Computed values

HSE06 run on HfSiO4 (I41/amd), Ag on Hf's site finished: distance from the Ag atom to its nearest neighbour, O (charge +1) = 2.02 Å, displacement of the Ag atom from the lattice site (charge +1) = 0.40 Å, distance from the Ag atom to its nearest neighbour, O (charge 0) = 2.00 Å, displacement of the Ag atom from the lattice site (charge 0) = 0.33 Å, distance from the Ag atom to its nearest neighbour, O (charge -1) = 2.11 Å, displacement of the Ag atom from the lattice site (charge -1) = 0.31 Å
DD-RSH-CAM run on ordered Mg0.5Zn0.5O (Pmc21, #26), substitutional Ag on the Zn site (AgZn), an ordered alloy finished: distance from the Ag atom to its nearest neighbour, O (charge +1) = 2.08 Å, displacement of the Ag atom from the lattice site (charge +1) = 0.12 Å, distance from the Ag atom to its nearest neighbour, O (charge 0) = 2.06 Å, displacement of the Ag atom from the lattice site (charge 0) = 0.07 Å, distance from the Ag atom to its nearest neighbour, O (charge -1) = 2.27 Å, displacement of the Ag atom from the lattice site (charge -1) = 0.02 Å